Computed values

r2SCAN+rVV10 gives a loss peak (mostly the bend of OH bonded to Si) in the infrared difference spectrum (after less before, reacting groups only, field normal to the surface, 20 cm-1 line width) of the step Si-O-H* + HfCl4 → Si-O-HfCl3* + HCl (earlier: SiCl4 binds at O-H and loses Cl as HCl, then H2O replaces the grafted group's Cl with OH, releasing HCl (three times)) on SiO₂(101) (α-cristobalite, 4.9 single silanols/nm²) (1.6 nm² per periodic cell) (remark: such values missed their lab check in r2SCAN+rVV10; the product may have lower forms) a harmonic vibrational wavenumber ν̃ of 1236 cm-1.